Q: What does r²SCAN+rVV10 give for a (104) slab of Mg4ZnIn3 [P4/mmm, tetragonal]?
A: The surface energy is 0.68 J/m2.

Task: estimate the r2SCAN result for a (051) slab of LiMg3Pb2 [Ibam, orthorhombic] (remark: perhaps lowered by a distortion).
Answer: surface energy 0.58 J/m2